Relaxed structures from a DFT study of W substituting for Al at the Σ5 (310)[001] symmetric tilt grain boundary in θ-CuAl2

They can include metastable forms and reference structures, such as a clean host or a free molecule. Learned potentials proposed many of the starting structures, and made any amorphous part.

A slab (Al111Cu56W), relaxed in r2SCAN with the first 28 atoms held:
168
Lattice="9.5995 0 0 -2.3999 9.4891 0 0 0 38.23" pbc="T T F"
Cu -1.171 4.779 16.171
Cu 1.175 4.779 16.171
Cu 3.628 4.779 16.171
Cu 5.974 4.779 16.171
Al 2.402 2.585 16.505
Al 7.201 2.585 16.505
Al 0.002 8.845 16.641
Al 4.801 8.845 16.641
Al 0.002 6.408 18.136
Al 4.801 6.408 18.136
Cu 1.198 1.093 18.152
Cu 3.605 1.093 18.152
Cu 5.998 1.093 18.152
Cu 8.405 1.093 18.152
Al 0.002 3.423 18.158
Al 4.801 3.423 18.158
Al 2.402 5.254 18.166
Al 7.201 5.254 18.166
Al 2.402 8.339 18.163
Al 7.201 8.339 18.163
Al 0.002 8.835 19.67
Al 4.801 8.835 19.67
Al 2.402 2.576 19.808
Al 7.201 2.576 19.808
Cu -1.171 4.767 20.154
Cu 1.176 4.767 20.154
Cu 3.628 4.767 20.154
Cu 5.975 4.767 20.154
Al 2.412 0.141 6.516
Al 7.211 0.144 6.514
Al 0 6.917 6.589
Al 4.802 6.918 6.588
Cu -1.183 4.749 6.792
Cu 3.617 4.75 6.793
Cu 1.196 4.751 6.791
Cu 5.996 4.752 6.79
Al 2.413 8.764 7.137
Al 7.211 8.764 7.136
Al 0.007 2.617 7.181
Al 4.807 2.618 7.182
Al 2.405 3.215 8.348
Al 7.205 3.215 8.347
Al 2.408 6.344 8.288
Al 7.208 6.344 8.287
Cu 1.212 0.98 8.626
Cu 3.602 0.979 8.627
Cu 6.011 0.98 8.627
Cu 8.402 0.979 8.627
Al 0.011 5.065 9.023
Al 4.811 5.066 9.023
Al 0.008 8.248 8.975
Al 4.808 8.249 8.974
Al 0.002 2.603 10.166
Al 4.801 2.604 10.166
Al 2.408 8.932 10.276
Al 7.207 8.931 10.274
Cu -1.194 6.699 10.547
Cu 1.213 6.699 10.548
Cu 3.606 6.7 10.547
Cu 6.013 6.699 10.547
Al 2.409 4.452 10.758
Al 7.208 4.452 10.758
Al 2.405 1.224 10.879
Al 7.204 1.226 10.879
Al 0.004 5.128 12.142
Al 4.804 5.128 12.141
Al 0.005 8.325 12.117
Al 4.805 8.326 12.115
Cu 1.204 2.885 12.399
Cu 3.6 2.886 12.403
Cu 6.004 2.887 12.399
Cu 8.4 2.886 12.403
Al 0.001 0.637 12.688
Al 4.801 0.637 12.689
Al 2.409 6.976 12.778
Al 7.208 6.977 12.778
Al 2.398 4.541 13.942
Al 7.199 4.541 13.942
Al 2.401 1.35 14.065
Al 7.2 1.351 14.064
Cu -1.195 8.602 14.37
Cu 1.199 8.6 14.37
Cu 3.604 8.603 14.37
Cu 5.998 8.601 14.367
Al 0 6.339 14.539
Al 4.801 6.34 14.539
Al 0.001 3.156 14.627
Al 4.802 3.158 14.626
Al -0.003 0.768 15.909
Al 4.798 0.771 15.907
Al 2.401 6.985 15.893
Al 7.198 6.985 15.892
Al 0.003 0.746 20.401
Al 4.801 0.749 20.41
Al 2.402 6.976 20.434
Al 7.202 6.976 20.43
Al 0.005 3.135 21.666
Al 4.805 3.138 21.679
Al 0.003 6.323 21.792
Al 4.8 6.324 21.784
Cu -1.191 8.582 21.957
Cu 1.202 8.584 21.967
Cu 3.607 8.585 21.961
Cu 6.001 8.58 21.955
Al 2.409 1.326 22.242
Al 7.202 1.325 22.243
Al 2.403 4.531 22.377
Al 7.202 4.534 22.381
Al 0.006 0.617 23.63
Al 2.409 6.952 23.564
Al 7.217 6.962 23.564
Al 4.808 0.611 23.653
Cu 1.203 2.861 23.879
Cu 3.601 2.859 23.894
Cu 6.015 2.86 23.895
Cu 8.412 2.865 23.874
Al 0.014 5.12 24.181
Al 4.808 5.12 24.172
Al 0.011 8.307 24.228
Al 4.808 8.307 24.214
Al 7.224 1.216 25.446
Al 2.403 1.221 25.453
Al 2.392 4.453 25.485
Al 7.232 4.465 25.478
Cu -1.175 6.697 25.824
Cu 1.207 6.688 25.822
Cu 3.608 6.695 25.803
Cu 6.022 6.704 25.798
Al 0.013 2.577 26.109
Al 4.809 2.564 26.059
Al 2.4 8.918 26.091
Al 7.228 8.93 26.056
Al 4.819 5.081 27.252
Al 0.016 5.023 27.369
Al 0.012 8.173 27.548
Al 4.825 8.232 27.456
Cu 1.228 0.944 27.697
Cu 6.022 0.975 27.726
Cu 8.415 0.964 27.684
Cu 3.603 0.96 27.752
Al 2.279 3.235 27.843
Al 7.357 3.249 27.831
Al 2.368 6.369 28.058
Al 7.259 6.411 28.064
Al 4.822 2.86 28.723
Al 2.43 8.758 29.198
Al 7.207 8.819 29.235
Al 0.015 2.416 29.316
Cu 3.595 4.79 29.49
Cu 6.035 4.804 29.471
Cu 8.417 4.66 29.64
Cu 1.219 4.646 29.659
Al 4.82 6.963 29.881
Al 2.383 0.539 30.02
Al 7.26 0.602 29.988
Al 0.031 6.814 30.022
W 4.819 1.464 30.761
Al 2.542 3.008 31.103
Al 7.073 3.04 31.115
Al 7.112 6.131 31.287
Al 2.534 6.218 31.269
Cu 1.253 8.457 31.415
Cu 3.595 8.535 31.401
Cu -1.211 8.334 31.463
Cu 6.026 8.401 31.455
Al 0.041 1.037 31.716
Al 0.011 3.727 31.737
Al 4.806 4.251 31.707

A slab (Al111Cu56W), relaxed in r2SCAN with the first 28 atoms held:
168
Lattice="9.5995 0 0 -2.3999 9.4891 0 0 0 38.23" pbc="T T F"
Cu -1.171 4.779 16.171
Cu 1.175 4.779 16.171
Cu 3.628 4.779 16.171
Cu 5.974 4.779 16.171
Al 2.402 2.585 16.505
Al 7.201 2.585 16.505
Al 0.002 8.845 16.641
Al 4.801 8.845 16.641
Al 0.002 6.408 18.136
Al 4.801 6.408 18.136
Cu 1.198 1.093 18.152
Cu 3.605 1.093 18.152
Cu 5.998 1.093 18.152
Cu 8.405 1.093 18.152
Al 0.002 3.423 18.158
Al 4.801 3.423 18.158
Al 2.402 5.254 18.166
Al 7.201 5.254 18.166
Al 2.402 8.339 18.163
Al 7.201 8.339 18.163
Al 0.002 8.835 19.67
Al 4.801 8.835 19.67
Al 2.402 2.576 19.808
Al 7.201 2.576 19.808
Cu -1.171 4.767 20.154
Cu 1.176 4.767 20.154
Cu 3.628 4.767 20.154
Cu 5.975 4.767 20.154
Al 2.352 0.329 6.474
Al 7.279 0.281 6.482
Al 0.102 6.906 6.594
Al 4.683 6.917 6.576
Cu 1.187 4.684 6.689
Cu 3.605 4.723 6.705
Cu -1.162 4.686 6.774
Cu 5.993 4.737 6.781
Al 0.011 2.385 6.932
Al 2.399 8.843 7.041
Al 4.809 2.592 7.125
Al 7.235 8.713 7.166
W 2.389 6.519 8.232
Al 7.25 3.193 8.343
Al 2.371 3.272 8.297
Al 7.216 6.252 8.299
Cu 3.591 1.031 8.629
Cu 6.02 1.001 8.613
Cu 8.412 0.926 8.667
Cu 1.217 0.963 8.678
Al 0.054 8.207 8.942
Al 4.759 8.192 8.939
Al 0.115 5.15 8.976
Al 4.69 5.158 8.964
Al -0.003 2.666 10.109
Al 4.82 2.681 10.113
Al 2.408 8.903 10.199
Al 7.21 8.901 10.309
Cu -1.202 6.687 10.547
Cu 6.013 6.68 10.547
Cu 1.201 6.739 10.636
Cu 3.61 6.731 10.631
Al 7.225 4.437 10.749
Al 2.397 4.522 10.689
Al 2.419 1.234 10.882
Al 7.198 1.264 10.857
Al -0.005 8.331 12.138
Al 4.811 8.334 12.126
Al -0.002 5.134 12.156
Al 4.815 5.13 12.151
Cu 1.21 2.91 12.368
Cu 3.599 2.906 12.356
Cu 6.002 2.876 12.379
Cu 8.414 2.885 12.396
Al 4.801 0.628 12.652
Al 0.01 0.65 12.691
Al 2.405 6.984 12.829
Al 7.203 6.972 12.786
Al 2.4 4.539 13.943
Al 7.201 4.525 13.941
Al 2.403 1.368 14.042
Al 7.202 1.367 14.059
Cu -1.195 8.611 14.367
Cu 1.2 8.626 14.38
Cu 3.605 8.621 14.381
Cu 5.996 8.606 14.364
Al 0.003 6.349 14.548
Al 4.801 6.344 14.545
Al 0.009 3.165 14.612
Al 4.801 3.166 14.604
Al -0.001 0.776 15.907
Al 4.797 0.785 15.912
Al 2.4 6.985 15.893
Al 7.2 6.984 15.888
Al 0 0.749 20.407
Al 4.8 0.749 20.41
Al 2.399 6.972 20.435
Al 7.202 6.971 20.434
Al 0.005 3.139 21.677
Al 4.804 3.141 21.679
Al 0.003 6.32 21.792
Al 4.801 6.32 21.793
Cu -1.194 8.58 21.954
Cu 1.199 8.58 21.959
Cu 3.606 8.581 21.956
Cu 5.999 8.58 21.956
Al 2.404 1.326 22.244
Al 7.201 1.327 22.242
Al 2.4 4.53 22.381
Al 7.201 4.53 22.382
Al 0.005 0.615 23.63
Al 4.804 0.617 23.63
Al 2.408 6.955 23.566
Al 7.208 6.954 23.566
Cu 1.206 2.859 23.895
Cu 3.603 2.862 23.893
Cu 6.006 2.859 23.895
Cu 8.403 2.861 23.893
Al 0.006 5.107 24.185
Al 4.805 5.107 24.184
Al 0.003 8.299 24.219
Al 4.804 8.297 24.218
Al 2.408 1.219 25.436
Al 7.208 1.218 25.435
Al 2.406 4.425 25.536
Al 7.207 4.425 25.534
Cu -1.19 6.674 25.813
Cu 1.208 6.674 25.811
Cu 3.609 6.675 25.814
Cu 6.007 6.674 25.81
Al 0.006 2.602 26.125
Al 4.806 2.6 26.124
Al 2.408 8.915 26.051
Al 7.208 8.913 26.052
Al 0.01 5.014 27.34
Al 4.809 5.013 27.339
Al 0.012 8.227 27.454
Al 4.812 8.228 27.453
Cu 1.214 0.976 27.673
Cu 3.605 0.976 27.672
Cu 6.014 0.976 27.673
Cu 8.405 0.976 27.672
Al 2.407 3.21 27.943
Al 7.206 3.21 27.942
Al 7.206 6.377 28.048
Al 2.406 6.377 28.05
Al 0.006 2.525 29.246
Al 4.807 2.524 29.248
Al 2.411 8.836 29.194
Al 7.211 8.835 29.193
Cu -1.188 4.747 29.588
Cu 1.203 4.746 29.588
Cu 3.612 4.747 29.589
Cu 6.003 4.747 29.587
Al 2.408 0.628 29.934
Al 7.207 0.628 29.934
Al 0.006 6.98 29.867
Al 4.805 6.981 29.867
Al 2.406 6.385 31.034
Al 7.205 6.385 31.033
Al 2.413 3.049 31.09
Al 7.211 3.05 31.087
Cu -1.205 8.518 31.423
Cu 1.216 8.516 31.423
Cu 3.595 8.519 31.424
Cu 6.016 8.517 31.422
Al 0.002 1.195 31.632
Al 4.798 1.196 31.634
Al 0.013 3.913 31.702
Al 4.813 3.914 31.704

A slab (Al111Cu56W), relaxed in r2SCAN with the first 28 atoms held:
168
Lattice="9.5995 0 0 -2.3999 9.4891 0 0 0 38.23" pbc="T T F"
Cu -1.171 4.779 16.171
Cu 1.175 4.779 16.171
Cu 3.628 4.779 16.171
Cu 5.974 4.779 16.171
Al 2.402 2.585 16.505
Al 7.201 2.585 16.505
Al 0.002 8.845 16.641
Al 4.801 8.845 16.641
Al 0.002 6.408 18.136
Al 4.801 6.408 18.136
Cu 1.198 1.093 18.152
Cu 3.605 1.093 18.152
Cu 5.998 1.093 18.152
Cu 8.405 1.093 18.152
Al 0.002 3.423 18.158
Al 4.801 3.423 18.158
Al 2.402 5.254 18.166
Al 7.201 5.254 18.166
Al 2.402 8.339 18.163
Al 7.201 8.339 18.163
Al 0.002 8.835 19.67
Al 4.801 8.835 19.67
Al 2.402 2.576 19.808
Al 7.201 2.576 19.808
Cu -1.171 4.767 20.154
Cu 1.176 4.767 20.154
Cu 3.628 4.767 20.154
Cu 5.975 4.767 20.154
Al 7.206 0.03 6.496
Al 2.418 0.089 6.501
Al -0.042 6.868 6.541
Al 4.821 6.866 6.53
Cu -1.174 4.676 6.759
Cu 5.993 4.689 6.763
Cu 1.207 4.76 6.756
Cu 3.61 4.752 6.762
Al 2.401 8.612 7.128
Al 7.224 8.665 7.092
Al 0.135 2.634 7.278
Al 4.699 2.633 7.287
Al 7.21 3.09 8.226
Al 7.216 6.239 8.283
Al 2.41 6.238 8.377
Cu 1.222 0.875 8.605
Cu 3.6 0.866 8.599
Cu 6.013 0.884 8.57
Cu 8.412 0.895 8.571
W 2.413 3.324 8.623
Al 4.808 8.156 8.949
Al 0.059 4.999 9.022
Al 4.768 4.99 9.025
Al 0.02 8.14 8.951
Al 0.035 2.534 10.133
Al 4.779 2.515 10.146
Al 7.211 8.853 10.245
Al 2.415 8.891 10.272
Cu -1.189 6.616 10.54
Cu 6.016 6.622 10.529
Cu 1.202 6.697 10.607
Cu 3.628 6.704 10.598
Al 7.214 4.373 10.695
Al 7.212 1.188 10.825
Al 2.407 1.245 10.851
Al 2.41 4.509 10.906
Al -0.006 8.338 12.091
Al 4.824 8.321 12.114
Al -0.006 5.115 12.2
Al 4.826 5.126 12.199
Cu 1.196 2.861 12.441
Cu 3.611 2.871 12.444
Cu 6.005 2.868 12.355
Cu 8.409 2.861 12.357
Al 0.01 0.616 12.659
Al 4.798 0.637 12.686
Al 2.416 6.969 12.799
Al 7.21 6.956 12.773
Al 2.401 4.53 13.949
Al 7.201 4.514 13.931
Al 7.206 1.354 14.042
Al 2.401 1.343 14.074
Cu -1.193 8.602 14.351
Cu 1.202 8.608 14.358
Cu 3.609 8.61 14.373
Cu 6 8.602 14.36
Al -0.017 3.146 14.638
Al 4.826 3.143 14.638
Al 0.003 6.346 14.556
Al 4.802 6.35 14.558
Al -0.001 0.761 15.909
Al 4.803 0.765 15.916
Al 2.401 6.989 15.893
Al 7.202 6.986 15.889
Al 0.001 0.748 20.407
Al 4.8 0.746 20.405
Al 2.402 6.971 20.435
Al 7.199 6.972 20.431
Al 0.003 3.138 21.675
Al 4.804 3.138 21.674
Al 0.001 6.321 21.791
Al 4.802 6.319 21.793
Cu -1.195 8.581 21.953
Cu 1.199 8.58 21.956
Cu 3.607 8.581 21.953
Cu 5.999 8.581 21.957
Al 2.402 1.326 22.244
Al 7.203 1.328 22.242
Al 2.4 4.53 22.38
Al 7.2 4.53 22.379
Al 0.004 0.618 23.63
Al 4.805 0.617 23.629
Al 2.408 6.955 23.564
Al 7.209 6.954 23.564
Cu 1.206 2.862 23.892
Cu 3.603 2.863 23.89
Cu 6.005 2.86 23.892
Cu 8.402 2.864 23.891
Al 0.005 5.108 24.183
Al 4.805 5.106 24.185
Al 0.003 8.298 24.215
Al 4.803 8.299 24.216
Al 2.408 1.221 25.431
Al 7.208 1.22 25.431
Al 2.406 4.425 25.535
Al 7.206 4.426 25.533
Cu -1.19 6.676 25.811
Cu 1.208 6.676 25.808
Cu 3.609 6.676 25.811
Cu 6.007 6.676 25.807
Al 2.409 8.914 26.049
Al 7.209 8.915 26.048
Al 0.006 2.603 26.12
Al 4.807 2.603 26.121
Al 0.01 5.013 27.336
Al 4.81 5.013 27.335
Al 0.013 8.23 27.449
Al 4.812 8.23 27.448
Cu 1.214 0.978 27.669
Cu 3.606 0.978 27.668
Cu 6.014 0.978 27.669
Cu 8.406 0.978 27.668
Al 2.406 3.211 27.942
Al 7.206 3.212 27.94
Al 2.406 6.378 28.045
Al 7.206 6.377 28.044
Al 0.007 2.527 29.243
Al 4.806 2.527 29.244
Al 2.412 8.838 29.189
Al 7.212 8.837 29.188
Cu -1.188 4.748 29.585
Cu 1.203 4.748 29.584
Cu 3.612 4.749 29.585
Cu 6.002 4.748 29.584
Al 2.41 0.632 29.93
Al 7.209 0.631 29.929
Al 0.007 6.983 29.861
Al 4.805 6.983 29.861
Al 2.406 6.386 31.028
Al 7.206 6.387 31.025
Al 2.412 3.052 31.086
Al 7.21 3.051 31.085
Cu -1.203 8.52 31.417
Cu 1.218 8.52 31.416
Cu 3.597 8.521 31.418
Cu 6.018 8.519 31.416
Al 0.005 1.198 31.628
Al 4.805 1.199 31.628
Al 0.012 3.915 31.701
Al 4.812 3.917 31.701
